Simulation summary

We ran PBE+U on CsVMoO6 (Imma, orthorhombic) and found that its lattice constant a is 7.110 Å, its length of lattice vector b is 7.320 Å and its c-axis length is 10.21 Å.

We ran PBE+U on CsFeSnO4 (Imm2, orthorhombic) and found that its lattice constant a is 6.161 Å, its length of lattice vector b is 9.250 Å and its c-axis length is 10.59 Å.

We ran PBE+U on BiSbNi2O6 (R3, rhombohedral) and found that its lattice constant a is 5.394 Å and its c-axis length is 14.63 Å.

We ran r2SCAN on Ge2SiC (P3m1) (at 16 GPa) and found that its lattice constant a is 3.503 Å, its c-axis length is 11.67 Å, its volumetric mass density is 4.963 g/cc, its average nearest-neighbour interatomic distance is 2.055 Å, its shortest Ge–X distance (X in the first shell) is 1.902 Å and its longest Ge bond length in the first coordination shell is 2.305 Å.